DFT results

Crystal, Symmetry, Method, Remark, CBM effective mass [m₀]
Cd3NCl2I, Pm, HSE06, -, 0.23
SSe₂Te₃Zn₆, "P3m1, trigonal", r²SCAN, -, 0.15
AlNbO₆Pb₂, "Fm3̄m, cubic", r²SCAN, doubtful, 0.67
Cd₈SeTe₇, "P4̄m2, tetragonal", BLYP+D3(BJ), -, 0.06
AgO₆P₃, "P2/m, monoclinic", HSE06, -, 1.09
As₄Cd₄CsK₂Rb, "C2/m, monoclinic", HSE12, -, 0.06
Al₂Ga₂PSb₃, "Fmm2, orthorhombic", r²SCAN, -, 0.14
Ba₃O₉Sc₄, "R3̄, rhombohedral", SOGGA, doubtful: the cell's symmetry or starting geometry may have kept it from a lower structure, 1.66
Co₂P₂SSe, "P2₁, monoclinic", optPBE-vdW, doubtful, 5.03
Cs₂O₆TeTi, "Fm3̄m, cubic", mBEEF, -, 0.45
Ga₂MgS₃Se, "P1, triclinic", SOGGA, -, 0.24
Li3SO4F, P-43m, BLYP, -, 0.62